DFT results

At the rev-vdW-DF2 level, AlB₂N₃ (Cm, no. 8) (at a pressure of 3 GPa) shows a V/N of 8.8 Å³ per atom.